Calculated properties

- sodium hydride (NaH) (Fm-3m, #225), (110) surface plane, slab thickness = 8.5 Å: r2SCAN+D3(BJ) E_vac − E_CBM 0.99 eV
- LaAgO2 (R-3m, #166), (11-20) surface plane, slab thickness = 5.7 Å: PBE+D3(BJ) E_vac − E_CBM 1.65 eV
- TaSiC2 (P3m1): optB88-vdW density of states within about 0.4 eV of the Fermi energy 0.252 states/eV per atom
- Pt2Pd2GeSi3 (Pm, #6), Ga-for-Ge substitution, on 1 of 4 sublattice sites: GGA-PBE density of states within about 0.4 eV of the Fermi energy 0.257 states/eV per atom
- WMo3 (Cmmm, #65), (010) surface plane, slab thickness = 4.4 Å: GGA-PBEsol theoretical bandgap 0.00 eV
- MgCdCu2O4 (Pm, #6): GGA-PBE (remark: doubtful: it includes the strain energy of another functional's geometry) formation enthalpy -1.12 eV per atom
- quartz-type germanium(IV) oxide, (0001) surface plane, slab thickness = 5.7 Å: PBE+D3 E_surf 1.71 J/m^2
- WMo2S3Se3 (Cm, #8), As-for-Se substitution (next to 3 Mo), on 1 of 9 sublattice sites: WC theoretical max. energy gap near EF 0.600 eV, theoretical energy of the lowest unoccupied state relative to the highest occupied state 0.000 eV